Compound  Symmetry  System  Theory  Remark  E_vac − E_CBM [eV]  expt.
MgO  F-43m  (110) surface, 4.9 Å film  HSE06@PBE  -  2.53  MgO (Fm-3m): electron affinity = 1.2 eV
trigonal Te  -  (0001) surface, 11.9 Å thick film  WC  -  5.01  Te (hexagonal, P3121): electron affinity = 4.44 eV
GaInSe2  P-3m1, no. 164  atomically thin sheet, thickness of 3 layers  PBEsol+D3(BJ)  doubtful  4.64  -
skippenite (Bi2Se2Te)  -  atomically thin sheet, thickness of 2 layers  r2SCAN+D3(BJ)  -  4.73  -